(112̄0)-oriented HgZn₄S₃Te₂ surface [R3m], 8.1 Å film / r²SCAN / E_surf 0.22 J m⁻²
(101)-oriented MnAl surface [I4₁/amd], 9.9 Å film / AM05 (remark: doubtful: it includes the strain energy of another functional's geometry) / E_surf 2.66 J m⁻²